Computed values

compound & symmetry & system & functional & result \\
\hline
ordered In0.5Ga0.5As0.25Sb0.75 & Pmm2 & ε_biax = +1% in the (100) plane & r2SCAN meta-GGA & lowest Γ-point phonon frequency excluding acoustic modes (imaginary reported as negative) 41.86 1/cm \\
AgAuZnCl4 & I-4 & - & PET-OMAD-S (machine-learned potential) & formation energy per atom -0.55 eV atom⁻¹ \\
RbBa2TaO5 & Immm & keeping the RbSr2TaO5 lattice & r2SCAN+D3(BJ)-ATM & calculated energy band gap 3.96 eV \\
In4SOTe4 & Imm2 & - & r2SCAN meta-GGA & volume per atom 40.6 A^3/atom \\